Simulation summary

Within RPBE, Br1 N1 Pt2 (space group P-4m2) (in the unit cell of Pt2NI) is found to have a mean Fermi velocity ⟨v_F⟩ of 1.920 10⁵ m/s.

Within LAK, ordered AlAs0.5Sb0.5 (space group R3m) is found to have a V/N of 27.1 Å³ per atom.